When H(ads) on TaSi2(10-12) (Si termination, N precoverage 7.9 nm⁻²) (periodic surface cell of 1.53 square nanometres) is calculated with r2SCAN+rVV10//rev-vdW-DF2 (remark: the same calculation in rev-vdW-DF2 missed its lab check on clean surfaces; the surface itself rearranges; the search may have missed a lower arrangement of the layer; may include a further rebuilding of the surface), the E_form (ref. H2(g)) is -1.32 eV and the change in adsorbate binding energy from the clean surface (positive = weakened, negative = strengthened) is -0.86 eV.

When AlHI(ads) on NiAl(100) with Al termination is calculated with r2SCAN+rVV10//rev-vdW-DF2 (remark: the same calculation in rev-vdW-DF2 missed its lab check; some starts fell apart, so it may be short-lived), the formation energy with respect to solid Al and gas-phase HI is -2.62 eV.

We ran DD-PBE0 on interstitial F in amorphous Ga-Zn oxide (Ga:Zn = 1:2) (at a site where it rests at charge -1 as a fluoride ion, with F bonded to Ga at 1.96 Å, Zn at 2.05 Å, Zn at 2.42 Å, Fermi level at the conduction band minimum, against ½F2) (remark: a learned potential made the glass; not checked against measurements; one site in one model) and found that its E_f (q = -1) is -3.80 eV.

We ran RPBE//rev-vdW-DF2 on Si(CH3)2(N(C(CH3)(NCH(CH3)2))(CH(CH3)2)) adsorbed on Co(0001) (remark: the same calculation in rev-vdW-DF2 missed its lab check) and found that its ΔEf [CH4(g)/NH3(g)/SiH4(g)/H2(g) reference] is 10.05 eV.

We ran HISS on N replacing O near the interface of an amorphous Al2O3 layer on amorphous InGa3Zn2O8 (2.5 Å into the amorphous InGa3Zn2O8 from interface 1, at a site bonded to 2 Ga + 2 Zn, Fermi level at the VBM of amorphous InGa3Zn2O8, against N2 molecules and O2 molecules) (remark: one site in one model; not checked against measurements) and found that its E_f (q = 0) is 4.71 eV and its E_f (q = -1) is 7.01 eV.

We ran optB88-vdW//rev-vdW-DF2 on CH3CHOH adsorbed on Ru(0001) precovered with 4.9 C2H5 per nm² (1.02 nm² cell) (remark: the same calculation in rev-vdW-DF2 missed its lab check on clean surfaces; the layer has a lower arrangement that the search missed; the search may have missed a lower arrangement of the layer) and found that its formation energy taking CH4(g), H2O(g) and H2(g) as reference states is 1.73 eV and its change in adsorbate binding energy from the clean surface (positive = weakened, negative = strengthened) is 0.48 eV.

We ran HISS on interstitial hydrogen near the interface between amorphous Al2O3 and the underlying amorphous SiO2 (on the a-SiO2 side, 4.3 Å from interface 2, bonds: 1 O at charge +1, 1 Si at charge -1, Fermi level at the valence band maximum of a-Al2O3, chemical potential from H2 molecules) (remark: one site in one model; not checked against measurements) and found that its E_f (q = -1) is 6.32 eV.

When Zr(cyclo[CCHCHCHCH])Cl3 adsorbed on Al-terminated D023-ZrAl3(110) is calculated with rev-vdW-DF2 (remark: this method missed its lab check), the formation energy taking Zr(s), CH4(g), HCl(g) and H2(g) as the reference states is -1.23 eV.

When cyclo[CCCH2CHCCHCH2CH] adsorbed on Pt(111) is calculated with RPBE//rev-vdW-DF2 (remark: the same calculation in rev-vdW-DF2 missed its lab check), the formation energy relative to CH4(g) and H2(g) is 11.01 eV.

When interstitial oxygen near the interface between amorphous La2O3 and the underlying amorphous SiO2 (depth 1.8 Å in amorphous La2O3 measured from interface 1, 4 La bonds in the +2 charge state, 4 La bonds in the -2 charge state, EF at VBM(a-La2O3), chemical potential from isolated O2) is calculated with HSE06 (remark: one site in one model; the defect moves or rebonds away from this site; not converged with the cell's size; its depth differs with its charge; not checked against measurements), the E_f (q = +2) is -3.07 eV.

We ran r2SCAN on interstitial oxygen near the interface between amorphous Al2O3 and the underlying amorphous In3GaZn2O8 (7.3 Å into the amorphous In3GaZn2O8 from interface 2, bonded to 1 In + 1 O + 1 Zn at charge +2, bonded to 2 In + 2 Zn at charge -2, Fermi level at the VBM of amorphous In3GaZn2O8, against O2 molecules) (remark: one site in one model; not converged with the cell's size; not checked against measurements) and found that its E_f (q = +2) is 0.21 eV.

When AlH2(N(CH3)3)* on Al-terminated Ni2Al3(10-11) is calculated with optB88-vdW//rev-vdW-DF2 (remark: the same calculation in rev-vdW-DF2 missed its lab check), the formation energy taking Al(s), CH4(g), NH3(g) and H2(g) as the reference states is 0.88 eV.